At the DFT-r2SCAN level, Al2O12P3Tl3 (Pnma) shows an Al-site Vzz of -0.141 ×10²¹ V/m², an Al quadrupolar asymmetry parameter ηQ of 0.45, an absolute value of the nuclear quadrupole coupling constant of aluminum of 0.502 MHz and a highest-frequency Al NQR line of 0.145 MHz.

According to DFT-r2SCAN, Ca3NaO6Pt (R-3c) has a Na-site Vzz of -1.21 ×10²¹ V/m², a Na quadrupolar asymmetry parameter ηQ of 0.00, an absolute value of the nuclear quadrupole coupling constant of sodium of 3.05 MHz, a highest-frequency Na NQR line of 1.53 MHz, a Ca-site Vzz of -2.37 ×10²¹ V/m² and a Ca quadrupolar asymmetry parameter ηQ of 0.41.

According to DFT-r2SCAN, InPd5Y2Zn2 (P4/mbm) has an In-site Vzz of 3.36 ×10²¹ V/m², an In quadrupolar asymmetry parameter ηQ of 0.00, an absolute value of the nuclear quadrupole coupling constant of indium of 62.7 MHz and a highest-frequency In NQR line of 10.4 MHz.

According to DFT-r2SCAN, Ni7Pt4Ta (P-1) has a Ta-site Vzz of -11.9 ×10²¹ V/m², a Ta quadrupolar asymmetry parameter ηQ of 0.94, an absolute value of the nuclear quadrupole coupling constant of tantalum of 913 MHz and a highest-frequency Ta NQR line of 177 MHz.

According to DFT-r2SCAN, Mn4Ta3V (P4/mmm) has a V-site Vzz of -0.47 ×10²¹ V/m², a V quadrupolar asymmetry parameter ηQ of 0.00, an absolute value of the nuclear quadrupole coupling constant of vanadium of 0.588 MHz and a highest-frequency V NQR line of 0.126 MHz.

According to DFT-r2SCAN, Ba2Pt4AuAs3 (P-4m2) has a Ba-site Vzz of -1.27 ×10²¹ V/m², a Ba quadrupolar asymmetry parameter ηQ of 0.36, an absolute value of the nuclear quadrupole coupling constant of barium of 7.26 MHz and a highest-frequency Ba NQR line of 3.71 MHz.

According to r²SCAN+rVV10, CaSnBi (Cmcm) has a Ca-site Vzz of 0.87 ×10²¹ V/m², a Ca quadrupolar asymmetry parameter ηQ of 0.34, an absolute value of the nuclear quadrupole coupling constant of calcium of 0.861 MHz, a highest-frequency Ca NQR line of 0.182 MHz, a Sn-site Vzz of -7.43 ×10²¹ V/m² and a Sn quadrupolar asymmetry parameter ηQ of 0.27.

According to DFT-r2SCAN, BaIrCuAl5 (Imm2) has a Ba-site Vzz of 10.2 ×10²¹ V/m², a Ba quadrupolar asymmetry parameter ηQ of 0.55, an absolute value of the nuclear quadrupole coupling constant of barium of 57.9 MHz, a highest-frequency Ba NQR line of 30.4 MHz, a Cu-site Vzz of 0.81 ×10²¹ V/m² and a Cu quadrupolar asymmetry parameter ηQ of 0.53.

At the DFT-r2SCAN level, Na3PaS4 (Cmmm) shows a Pa-site Vzz of 25.0 ×10²¹ V/m² and a Pa quadrupolar asymmetry parameter ηQ of 0.94.

At the DFT-r2SCAN level, Co7Zn (Fm-3m) shows a Zn-site Vzz of 0.00 ×10²¹ V/m².

According to DFT-r2SCAN, B6Nb2Ti2V (Cmmm) has a Ti-site Vzz of -1.26 ×10²¹ V/m², a Ti quadrupolar asymmetry parameter ηQ of 0.43, an absolute value of the nuclear quadrupole coupling constant of titanium of 7.54 MHz, a highest-frequency Ti NQR line of 1.58 MHz, a Nb-site Vzz of -3.58 ×10²¹ V/m² and a Nb quadrupolar asymmetry parameter ηQ of 0.22.

According to r²SCAN+rVV10, Bi2IrY6 (P-62m) has a Bi-site Vzz of -5.37 ×10²¹ V/m², a Bi quadrupolar asymmetry parameter ηQ of 0.00, an absolute value of the nuclear quadrupole coupling constant of bismuth of 54.8 MHz and a highest-frequency Bi NQR line of 9.13 MHz.

According to DFT-r2SCAN, Ga2HNi6 (Fm-3m) has a Ni-site Vzz of -1.12 ×10²¹ V/m², a Ni quadrupolar asymmetry parameter ηQ of 0.00, an absolute value of the nuclear quadrupole coupling constant of nickel of 4.39 MHz, a highest-frequency Ni NQR line of 2.20 MHz, a Ga-site Vzz of 0.00 ×10²¹ V/m² and a H-site Vzz of 0.00 ×10²¹ V/m².

At the DFT-r2SCAN level, AlFrO8S2 (P-3) shows a Fr-site Vzz of 3.91 ×10²¹ V/m², a Fr quadrupolar asymmetry parameter ηQ of 0.00, an Al-site Vzz of 0.164 ×10²¹ V/m², an Al quadrupolar asymmetry parameter ηQ of 0.00, an absolute value of the nuclear quadrupole coupling constant of aluminum of 0.581 MHz and a highest-frequency Al NQR line of 0.174 MHz.

According to DFT-r2SCAN, AgAl2Au2Sr (P-3m1) has a Sr-site Vzz of -2.39 ×10²¹ V/m², a Sr quadrupolar asymmetry parameter ηQ of 0.00, an absolute value of the nuclear quadrupole coupling constant of strontium of 17.6 MHz, a highest-frequency Sr NQR line of 2.94 MHz, an Ag-site Vzz of 3.18 ×10²¹ V/m² and an Ag quadrupolar asymmetry parameter ηQ of 0.00.

According to DFT-r2SCAN, Fr2O6P2Ra (R-3m) has a Fr-site Vzz of 20.1 ×10²¹ V/m², a Fr quadrupolar asymmetry parameter ηQ of 0.00, a Ra-site Vzz of 11.8 ×10²¹ V/m², a Ra quadrupolar asymmetry parameter ηQ of 0.00, a P-site Vzz of -0.66 ×10²¹ V/m² and a P quadrupolar asymmetry parameter ηQ of 0.00.